{"compound": "breaking of the Sc-O bond in a cluster model of Sc₂O₃, ScCl₂(H₂O)-OSc(OH)₂(H₂O), on reaction with F⁻ in the aqueous phase", "system": "3 additional explicit water molecules, 1 M etchant, alternative to the lowest pathway found, incoming group binds to the metal first", "method": "PBE0-D3(BJ)/SMD//B3LYP-D4", "remark": "this method missed its lab check; the metal has fewer neighbors than in many solids, so may react far more easily than its film; the metal may hold too few waters; ωB97M-V's barriers on metals are below measured ones; forms with a further bridge, which can be much lower, were left out", "Δ‡G at 25 °C (greatest increase from the reactants or any preceding local minimum) [kJ/mol]": 48.3}
{"compound": "F_O in amorphous In-Zn oxide (In:Zn = 1:2)", "system": "mean over sites, Fermi level at the conduction band minimum, against ½F₂ and ½O₂", "method": "HISS", "remark": "a learned potential made the glass; not checked against measurements; some sites trap no further electrons", "formation energy in charge state +1 [eV]": -1.09}
{"compound": "BP (F-43m) with C on 6.25% of the P sites (2.7×10²¹ cm⁻³)", "system": "periodic array of neutral dopants, at the undoped r2SCAN lattice, no spin-orbit coupling", "method": "TASK on r2SCAN geometries", "remark": "the same calculation in HSE06 missed its lab check", "optical m* (undoped host, RBA, same hole density p) [m₀]": 0.403, "bare plasma frequency ωp of the pristine host under rigid-band p-type doping to the same carrier density [eV]": 3.03}
{"compound": "BP (F-43m) at a substitutional Si doping level of 6.7×10²⁰ cm⁻³ (B-site dopant fraction x = 1.56%)", "system": "non-SOC calculation, ordered array of neutral impurities, host at its undoped r2SCAN lattice constants", "method": "r2SCAN", "remark": "not checked against measurements", "Fermi level relative to the conduction band minimum in the rigid-band model of the undoped host with the same number of electrons [eV]": 0.193, "electronic density of states at EF from the undoped band structure, rigidly filled with the same number of conduction electrons [per eV per cm³]": 5.2e+21}
{"compound": "amorphous In-Ga-Zn oxide (In:Ga:Zn = 5:1:3)", "system": "O atom (bonded to 4 In; 3.88 Å from the defect) at interstitial H (charge +1; as a hydroxyl; nearest metals In at 2.6 Å, In at 2.6 Å, In at 2.7 Å, In at 2.7 Å and In at 2.8 Å)", "method": "r2SCAN", "remark": "such values missed their lab check; a learned potential made the glass; the sign means little, as η is near 1", "¹⁷O C_Q [MHz]": -0.98, "quadrupolar asymmetry parameter ηQ": 0.94}
{"compound": "trinickel aluminide (Ni₃Al)", "space_group": "Pm3̄m, #221", "system": "L12-ordered, fully relaxed [100] tensile test", "method": "PBEsol", "remark": "past the first instability in PBEsol", "true stress σ at a tensile strain of 12.5% [GPa]": 20.3, "true stress σ at a tensile strain of 15% [GPa]": 24.0, "true stress σ at a tensile strain of 17.5% [GPa]": 27.5, "true stress σ at a tensile strain of 20% [GPa]": 30.7, "true stress σ at a tensile strain of 22.5% [GPa]": 33.4, "true stress σ at a tensile strain of 25% [GPa]": 35.6}
{"compound": "missing O atom near the interface of a SiO₂ film on Si(001)", "system": "0.1 Å into the Si from interface 1, total charge 0, reaction: Si-Si + HCl → Si-Cl + H-Si", "method": "RPBE + transition-state theory with a kT/h prefactor", "remark": "one path at one site in one model; not checked against measurements", "log10(kf/s⁻¹) with zero-point energy correction at 125 °C": -0.9, "log10(kf/s⁻¹) with zero-point energy correction at 400 °C": 5.0, "log10 of the ZPE-corrected reverse rate constant in s⁻¹ at 125 °C": 7.6, "log10 of the ZPE-corrected reverse rate constant in s⁻¹ at 400 °C": 10.0}
{"compound": "free-standing TiO₂ in the rutile structure (P42/mnm, (110) slab, thickness = 6 cation layers)", "system": "2×1 cell with bare faces: 1 Ce substituted for Ti, 38 Å² cell, dopant layer = 2nd cation layer from the surface", "method": "one-shot HSE06 on r2SCAN+rVV10 orbitals and geometries", "remark": "the same calculation in r2SCAN+rVV10 missed its lab check", "ΔE_seg(Ce) relative to the middle of the film, < 0 if favorable [eV per Ce]": -0.085}